Calculations on the band of the Al-O stretch of OH bonded to two Al (mixed with the bend of OH bonded to two Al; 2 modes per cell) at the reacting site before the step O-H* + O-Hf(OH)3* → (O)2Hf(OH)2* + H2O (earlier: HfCl4 binds at O-H and loses Cl as HCl, then H2O replaces the grafted group's Cl with OH, releasing HCl (three times)) on hydroxylated α-Al2O3(0001), with 15.3 bridging OH per nm² (1.4 nm² cell) with rev-vdW-DF2 (remark: not checked against measurements; less sure, as it couples to atoms that were held) yield an infrared band strength per cell for out-of-plane polarisation of 3.6 km/mol. With rev-vdW-DF2, we obtain for the band of the O-H stretch of hydrogen-bonded OH bonded to Si (3 modes per cell) at the reacting site before the step O-H* + HfCl4 → O-HfCl3* + HCl on α-quartz SiO2(10-10) with 7.6 vicinal SiOH/nm² (1.3 nm² surface cell) (remark: not checked against measurements) an infrared band strength per cell for out-of-plane polarisation of 2.0 km/mol. Calculations on the band of the Si-H stretch of SiH bonded to three Si (2 modes per cell) beside the reacting site before the step SiH2Cl2(g) → SiH2Cl* + Cl* (at two bonded surface atoms (bare Si and bare Ge)) on otherwise H-covered Si(110) (1.3 nm² cell) with DFT-PBEsol (remark: not checked against measurements) yield an infrared band strength per cell for out-of-plane polarisation of 18 km/mol. Calculations on the band of the bend of OH bonded to Al and In (the lower in wavenumber of 2 such; one mode per cell) at the reacting site before the step O-H* + O-AlCl2* → (O)2AlCl* + HCl (earlier: AlCl3 monomer binds at O-H and loses Cl as HCl) on amorphous InGaZnO4 with 6.9 OH per nm² (1.2 nm² cell) with DFT-PBEsol (remark: not checked against measurements; one small patch, and a learned potential made the glass; other bonds also changed, which the equation doesn't show; rough, from few k-points) yield an IR band intensity per simulation cell (sum over both field directions parallel to the surface) of 24 km/mol. With r2SCAN+rVV10, we obtain for the band of the antisymmetric C-H stretch of CH2 bonded to two C (one mode per cell) at the reacting site after the step N-H* + Ru(EtCp)(dmpd) → N-Ru(EtCp)* + Hdmpd (dmpd = 2,4-dimethylpentadienyl) on β-Si3N4(0001) with 6.0 NH2 and 6.0 NH per nm² (1.5 nm² cell) (remark: not checked against measurements; the product may have lower forms) an infrared band strength per cell for out-of-plane polarisation of 3.4 km/mol. With rev-vdW-DF2, we obtain for the band of the O-H stretch of OH bonded to Hf (one mode per cell) at the reacting site before the step O-H* + MoOCl4 → O-MoOCl3* + HCl on hydroxylated monoclinic HfO2(-111), with 2.3 terminal OH and 2.3 bridging OH per nm² (1.3 nm² cell) (remark: not checked against measurements; other bonds also changed, which the equation doesn't show) an infrared band strength per cell for out-of-plane polarisation of 12 km/mol. Calculations on the band of the bend of SiH bonded to three Ru (mixed with the wag of H bonded to Ru and Si; antisymmetric stretch of H bonded to Ru and Si; the 3rd highest in wavenumber of 3 such; one mode per cell) at the reacting site before the step Cl* + SiH3* → SiH3Cl (earlier: SiH3Cl dissociates at its bond to Cl) on pristine Ru(0001) slab (1.0 nm² surface cell) with DFT-PBEsol (remark: not checked against measurements) yield an infrared band strength per cell for out-of-plane polarisation of 1.0 km/mol. Calculations on the band of the C-C stretch of CH bonded to two C and Ru (mixed with the bend of CH bonded to two C and Ru; the higher in wavenumber of 2 such; 2 modes per cell) at the reacting site after the step RuCp2 → Ru(C5H5)* + C5H5* on pristine Mo(110) slab (1.1 nm² surface cell) with rev-vdW-DF2 (remark: not checked against measurements; the product may have lower forms) yield an infrared band strength per cell for out-of-plane polarisation of 0.1 km/mol. Calculations on the band of the bend of OH bonded to Si (mixed with the Si-O stretch of OH bonded to Si; 2 modes per cell) at the reacting site after the step O-H* + HfCl4 → O-HfCl3* + HCl on Si0.5Ge0.5(100), dimers OH-terminated on Si and H-terminated on Ge, alternating sides along the row (1.2 nm² surface cell) with r2SCAN+rVV10 (remark: not checked against measurements; one random arrangement of the alloy; the product may have lower forms) yield an infrared band strength per cell for out-of-plane polarisation of 83 km/mol. With r2SCAN+rVV10, we obtain for the band of the torsion of SH bonded to Ge (one mode per cell) at the reacting site after the step S-H* + Hf(NMe2)4 → S-Hf(NMe2)3* + HNMe2 on Ge(100)-(2×1) surface made up of H–Ge–Ge–SH dimers with all SH groups on one side of the row (1.3 nm² surface cell) (remark: not checked against measurements; the product may have lower forms) an infrared band strength per cell for out-of-plane polarisation of 2.6 km/mol.